Calculated properties

crystal & symmetry & system & method & remark & result \\
\hline
titanium nitride & Fm-3m & cleavage along a (100) plane decorated with B interstitials, B at 2.79 atoms per nm² = 1 per 4 primitive cells of the plane, no net charge, fracture between atomic planes spaced 2.12 Å, Ti+N-terminated on both sides & PBEsol on rescaled r2SCAN geometries & not checked against measurements; may be of another magnetic state & change in rigid work of separation per B atom relative to the pure crystal -1.44 eV; ideal cleavage strength (rigid separation, estimated at the opening where the r2SCAN stress peaks) 30.4 GPa; relative change in peak traction compared with the pure crystal, estimated at the r2SCAN peak opening -9.5 % \\
ruthenium aluminide & Pm-3m & Ta randomly substituted for Al, defect-to-lattice-site ratio 2.8:100, corresponding to 6% of the aluminum positions & GGA-PBEsol & - & theoretical density 8.52 g/cc; (V − V_perfect)/V_perfect at equal number of lattice sites (uncertainty ≥ 0.5 pp) 1.0 % \\
OH(ads) on PhEt/Mo(321) (PhEt coverage 1.2 nm⁻²) & - & 1.67 nm² cell, PhEt: ethylbenzene & rev-vdW-DF2 & this method missed its lab check on clean surfaces; the clean surface's cell may differ in width & adsorption energy relative to that on the clean surface (positive = destabilized) 0.03 eV \\
clean, 2×1-reconstructed (001) face of germanium & - & band of the Ge-P stretch of PH2 bonded to Ge (one mode per cell) at the reacting site after the step PH3(g) → PH2* + H* (at the two atoms of one dimer (bare Ge and bare Ge)), 2.6 nm² supercell & r2SCAN+rVV10 & the product may have lower forms & harmonic normal-mode frequency 341 cm^-1; harmonic vibrational frequency upon H-to-D isotopic substitution 333 cm^-1 \\
Nb in place of one Rh atom 0.8 Å below the Si-terminated MnP-type RhSi(011) surface & - & axes b < a < c & r2SCAN+rVV10 on rescaled rev-vdW-DF2 geometries & the same calculation in rev-vdW-DF2 missed its lab check on pure metals & substitution energy of Nb for Rh relative to bulk Nb and bulk Rh 2.04 eV; E_seg (vs. equivalent site 3.3 Å deep, negative when this site is preferred) 0.27 eV \\
gas-phase dissociation Sc(vinyl)3 → Sc(vinyl)2 + C2H3 & - & - & PBE0-D3(BJ)//ωB97X-D3(BJ) & not checked against measurements & dissociation energy at 0 K 3.47 eV \\
8-formula-unit PbTiO3 perovskite supercell with 1 Zr substituted for Ti & - & space group P4mm, zero stress, pseudocubic axes with a ≤ b ≤ c & r2SCAN+rVV10 & not checked against measurements; functionals give different forms of the perovskite cell; the cell is polar, so this may be a frozen ferroelectric's response; includes local shifts around the defects & ionic polarization P_ion (nominal charges) 59.1 μC/cm² \\
a 5-atom Pd cluster on α-cristobalite SiO2(101) with 2.4 OSiMe3 and 2.4 OH per nm² & - & lowest flat-lying form & r2SCAN+rVV10 & may include a change of the surface itself; an atom lies within the surface; the flat form isn't level & shortest Pd-Pd distance in the cluster 2.48 Å; shortest bond length to surface H 1.73 Å; Bader net charge on the supported cluster (positive = electron-deficient) 0.05 e; net Hirshfeld spin moment of the cluster 0.0 Bohr magnetons; cluster–support adhesion energy, E_adh (gas-phase cluster fixed in the adsorbed geometry as reference, positive for binding) 3.19 eV \\
+1.5% biaxially strained clean GaAs(110) & - & reaction AsH3(g) → AsH2* + H* (dissociative adsorption; AsH2 goes to the Ga atom and H to the As atom) at two bonded surface atoms (bare Ga and bare As), surface cell area 1.39 nm² & transition-state theory on HSE06-D3(BJ)//r2SCAN+rVV10 & r2SCAN+rVV10 missed its lab check on barriers & common logarithm of the barrier-crossing frequency per free site, in s⁻¹, from the gas at 1 Torr and 400 °C -0.3; common logarithm of the barrier-crossing frequency per free site, in s⁻¹, from the gas at 1 Torr and 550 °C 0.3; common logarithm of the barrier-crossing frequency per free site, in s⁻¹, from the gas at 1 Torr and 700 °C 0.7; log10 of the rate constant in s⁻¹ from the adsorbed state at 400 °C 3.9; log10 of the rate constant in s⁻¹ from the adsorbed state at 550 °C 5.5; log10 of the rate constant in s⁻¹ from the adsorbed state at 700 °C 6.5 \\
an adatom of Si on free-standing monolayer 1T-HfS2 & - & - & rev-vdW-DF2 & depends on the cell's size; a carrier spreads over the cell; not checked against measurements & formation energy when neutral (from diamond-structure Si) 1.90 eV \\
cobalt disilicide & Fm-3m & oxygen trapped by the silicon vacancy, O uptake from H2O with H2 evolution, at a site bordered by 1 Si and 2 Co, counting the cost of creating the vacancy by moving one Si to its elemental phase & RPBE on rescaled r2SCAN geometries & not checked against measurements & solution energy without ZPE correction 3.31 eV; dissolution energy with r2SCAN zero-point correction 3.10 eV \\
orthorhombic Hf0.5Zr0.5O2 between TiN(111) electrodes & - & O atom (bonded to 2 Hf at 2.06 to 2.11 Å and 1 Zr at 2.07 Å; 2.4 Å from the defect's centre; 3.6 Å into the orthorhombic Hf0.5Zr0.5O2 from the electrode's outer plane that the polarization points away from) at F on O's site (1.4 Å outside the electrode's outer plane that the polarization points away from) in a stack & PBEsol ΔSCF on r2SCAN geometries & atoms' shifts narrowly missed their lab check; one small model of the interface; atoms move off their sites; the stack's own moments are left out; the shift's zero is unsure by a few tenths of an eV & ΔBE O 1s vs. the mean reference line at 3 to 5.5 Å from the metal in pristine o-Hf0.5Zr0.5O2 -0.38 eV; initial-state part of the O 1s shift (relative to the mean line 3 to 5.5 Å from the metal in the orthorhombic Hf0.5Zr0.5O2 without the defect) -0.49 eV; final-state (screening) part of the O 1s shift (relative to the mean line 3 to 5.5 Å from the metal in the orthorhombic Hf0.5Zr0.5O2 without the defect) 0.11 eV \\
Mo(CO)6 on the chlorinated monoclinic HfO2 (-111) surface (Cl: 2.3 terminal, 6.9 bridging per nm²) & - & 0.76 intact molecules per nm² & r2SCAN+rVV10 & - & net Bader charge of the adsorbate -0.02 e; vacuum energy level shift on adsorption -0.06 eV \\
hydrogen interstitial defect in a-In-Sn-O, In/Sn = 1/1 & - & Fermi level at the conduction band edge, relative to ½H2 & HISS & a learned potential made the glass; not checked against measurements & σ(E_f) over sites, q = +1 0.27 eV; site-to-site standard deviation of the defect formation energy (q = -1, hydride only for q = -1) 0.28 eV \\
the reaction Al(N(CH3)2)* → Al* + N(CH3)2* on Al/Cu-terminated θ-CuAl2(101) & - & - & harmonic transition-state theory on r2SCAN+rVV10//rev-vdW-DF2 & the same calculation in rev-vdW-DF2 missed its lab check on barriers & log10 of the forward rate coefficient in s⁻¹ at 200 °C 6.0; log10 of the forward rate coefficient in s⁻¹ at 300 °C 7.2; log10 of the forward rate coefficient in s⁻¹ at 400 °C 8.1; log10(k_rev/s⁻¹) at 300 °C, per site at unit coverages 6.3 \\
calcium and hafnium co-doped AlN, hexagonal BN-like polymorph with planarity enforced, 16.7% and 16.7% of cation sites respectively & - & film constrained in plane to the (0001) net of the wurtzite phase, equibiaxial strain -2%, alloy modeled by one Al32Ca8Hf8N48 SQS & r2SCAN meta-GGA & not checked against measurements & ΔE vs. wurtzite film 442.3 meV per formula unit \\